First-principles data

We ran r²SCAN on CsNa(BF4)2 (R-3) and found that its effective mass of conduction electrons within the a–b plane is 0.61 m0 and its electron effective mass along c is 0.58 m0.

When RhPd2In4 (I4/mmm) is calculated with r²SCAN, the σ_abs/V for a small spherical nanoparticle in water at λ = 400–700 nm is 22 μm²/μm³ and the σ_abs/V for a small spherical nanoparticle in water at λ = 700–1350 nm is 8.1 μm²/μm³.

We ran r²SCAN on trigonal Y2H2TeSe (P-3m1) and found that its mean Bader effective charge QB of Y is 1.91 e, its mean Bader effective charge QB of H is -0.66 e, its mean Bader effective charge QB of Te is -1.17 e and its mean Bader effective charge QB of Se is -1.32 e.

When monoclinic ZrHf3O (Cm) is calculated with r²SCAN, the DOS(EF) is 0.53 per eV per atom.

We ran r²SCAN on monoclinic ZnSr2Si2 (C2/m) and found that its first-neighbor distance r(Si–Si) is 2.37 angstrom, its minimum Zn–Si interatomic distance is 2.50 angstrom and its minimum Sr–Si interatomic distance is 3.16 angstrom.

When tetragonal MgSrSF2 (P4mm) is calculated with r2SCAN shifted to the HSE06 gap, the refractive index extrapolated to infinite wavelength is 1.77, the optical permittivity ε_opt is 3.14, the refractive index at a wavelength of 589 nm is 1.81, the optical birefringence (λ → ∞) is 0.047, the Δn(589 nm) is 0.054 and the Abbe number Vd is 32.

We ran HSE on monoclinic SrPbO2H2Br2 (Cm) and found that its computed Eg (direct) is 4.22 eV, its computed band gap with SOC is 3.76 eV and its computed lowest direct bandgap including spin-orbit interaction is 3.84 eV.

When monoclinic Be2BaH6 (C2/c) is calculated with r²SCAN, the number of 5p electrons per barium atom in filled states is 6.0, the centroid of the occupied Ba 5p PDOS (E_VBM = 0) is -11.72 eV, the number of 1s electrons per hydrogen atom in filled states is 1.2 and the centroid of the occupied H 1s PDOS (E_VBM = 0) is -2.52 eV.

When rhombohedral Cu3AgSe3 (R-3) is calculated with r²SCAN, the Ag 4d PDOS at EF (states/eV/Ag atom) is 0.18, the Cu 3d PDOS at EF (states/eV/Cu atom) is 0.52 and the Se 4p PDOS at EF (states/eV/Se atom) is 0.87.

When tetragonal Sn4Au3AgBa2 (P-4m2) is calculated with r²SCAN, the mean Bader effective charge QB of Ba is 1.31 e, the mean Bader effective charge QB of Ag is -0.38 e, the mean Bader effective charge QB of Au is -1.03 e and the mean Bader effective charge QB of Sn is 0.21 e.

We ran r²SCAN on Er3Ir3Ga8 (Immm) and found that its real relative permittivity (n² − k²) at 633 nm is 6.9 and its imaginary dielectric function ε2(633 nm) is 20.

When hexagonal Ga5V6 (P6_3/mmc) is calculated with r²SCAN, the mean atomic volume is 14 Å³/atom.

We ran r²SCAN on tetragonal Ga16Co3Gd4 (P4/mmm) and found that its mean Bader effective charge QB of Gd is 1.36 e, its mean Bader effective charge QB of Co is -0.53 e and its mean Bader effective charge QB of Ga is -0.24 e.

When Zr6MoRh5 (Cmmm) is calculated with r²SCAN, the Zr 4d PDOS at EF (states/eV/Zr atom) is 0.62, the Mo 4d PDOS at EF (states/eV/Mo atom) is 0.36 and the Rh 4d PDOS at EF (states/eV/Rh atom) is 0.55.

When orthorhombic Al2SrBa (Amm2) is calculated with r²SCAN, the interband part of Im ε(ω) at a photon energy of 0.5 eV is 28, the interband part of Im ε(ω) at a photon energy of 0.75 eV is 18, the interband part of Im ε(ω) at a photon energy of 1 eV is 16, the interband part of Im ε(ω) at a photon energy of 1.25 eV is 18, the interband part of Im ε(ω) at a photon energy of 1.5 eV is 16 and the interband part of Im ε(ω) at a photon energy of 2 eV is 9.8.

When orthorhombic CrCa2O4 (Pna2_1) is calculated with r2SCAN+U, the electron effective mass for density of states calculations is 27 m0, the CB effective density of states at 300 K is 3.5e+21 cm⁻³, the energy of the next same-spin conduction band above the lowest conduction band is 0.00 eV, the valence-band hole effective mass is 14 m0, the effective hole mass for density of states calculations is 13 m0 and the valence-band effective DOS at 300 K is 1.2e+21 cm⁻³.

We ran r2SCAN+rVV10 shifted to the HSE06 gap on orthorhombic AgCeSrSe3 (Cmcm) and found that its computed optical absorption onset relative to Eg is 1.22 eV, its direct optical absorption onset E_onset at 10 μm⁻¹ is 4.19 eV, its direct absorption coefficient at 589 nm is 0.00 per μm and its limiting efficiency of a 0.5-micrometre-thick solar cell based on the direct absorption spectrum is 3.3 %.

We ran r²SCAN on monoclinic Th2CeSr3N6 (C2/m) and found that its mean Bader atomic volume of strontium is 17.9 Å3, its mean Bader atomic volume of cerium is 17.3 Å3, its mean Bader atomic volume of thorium is 19.4 Å3 and its mean Bader atomic volume of nitrogen is 17.5 Å3.

We ran r2SCAN+rVV10 shifted to the HSE06 gap on rhombohedral AcBrClF (R3m) and found that its ordinary index no at 589 nm (E ⊥ c) is 1.83 and its c-axis refractive index at 589 nm is 1.81.

We ran r2SCAN+rVV10 on trigonal Cs3RbSe2O6 (P-3m1) and found that its mean Bader effective charge QB of Cs is 0.86 e, its mean Bader effective charge QB of Rb is 0.88 e, its mean Bader effective charge QB of Se is 1.92 e and its mean Bader effective charge QB of O is -1.22 e.

We ran HSE on La2Pd3Sn4Ge (P-4m2) and found that its computed Eg is 0.0 eV.

When orthorhombic Zn8La2Ca (Immm) is calculated with r²SCAN, the computed Eg is 0.0 eV.

We ran r²SCAN on tetragonal AgNdAs2 (P4/nmm) and found that its average imaginary part of the interband relative permittivity (800–2500 nm) is 12.

We ran r2SCAN+rVV10 on the 121Sb Mössbauer spectrum of Na3Sr3SbAs2 (P-62m) and found that its Sb isomer shift relative to InSb is 1.48 mm/s, its quadrupole coupling eQV_zz at the Sb site is 5.34 mm/s, its Vzz at the Sb nucleus is -12.2 ×10²¹ V/m² and its quadrupole asymmetry parameter for antimony is 0.00.

When monoclinic Y4SiAsSe2 (P2/m) is calculated with r²SCAN, the interband part of Im ε(ω) at a photon energy of 3 eV is 8.0 and the interband part of Im ε(ω) at a photon energy of 5 eV is 7.3.

When rhombohedral Bi2Sr3Te2S4 (R-3m) is calculated with r2SCAN+rVV10, the mean atomic volume is 29 Å³/atom.

When rhombohedral UCm6O12 (R-3) is calculated with HSE, the computed Eg is 2.6 eV.

When hexagonal Al3Ir2CoZr3 (P-62m) is calculated with r²SCAN, the unscreened plasma frequency is 2.88 eV, the vF,rms is 3.52 ×10⁵ m/s, the electrical resistivity times electron MFP is 24.3 ×10⁻¹⁶ Ω m², the ωp,min is 2.17 eV, the ωp,max is 3.94 eV and the product of bulk resistivity and mean free path (ρ0λ) along the optimal axis is 16.3 ×10⁻¹⁶ Ω m².

We ran r²SCAN on tetragonal GaIn4Ti5 (P4/mmm) and found that its magnetic moment per atom is 0.0 μB per atom.

We ran r2SCAN shifted to the HSE06 gap on trigonal GaPmTeO6 (P-31c) and found that its refractive index extrapolated to infinite wavelength is 1.86, its optical permittivity ε_opt is 3.47, its refractive index at a wavelength of 589 nm is 1.89, its optical birefringence (λ → ∞) is 0.018, its Δn(589 nm) is 0.019 and its Abbe number Vd is 49.

When MgMn2V2O8 (Amm2) is calculated with r2SCAN+U, the bulk modulus is 102 GPa.

When orthorhombic Al3Nb12Sb (Pmmm) is calculated with r²SCAN, the Nb 4d PDOS at EF (states/eV/Nb atom) is 1.43, the Al 3p PDOS at EF (states/eV/Al atom) is 0.43, the Sb 5s PDOS at EF (states/eV/Sb atom) is 0.031 and the Sb 5p PDOS at EF (states/eV/Sb atom) is 0.20.